Compound; Case; Functional; Remark; Work function change upon coating (vacuum level shift, no band bending) [eV]
bare tetragonal SrTiO3(001), SrO-ended; ordered monolayer of the carboxylic acid C11H5F17O2 (R-COOH → RCOO* + H*, R = 1H,1H,2H,2H-perfluorodecyl, H* on a surface anion), 1.65 molecules per nm², 1 per cell; optB88-vdW on rev-vdW-DF2 geometries; "this kind of calculation missed its lab check; such changes were mostly too negative"; 1.25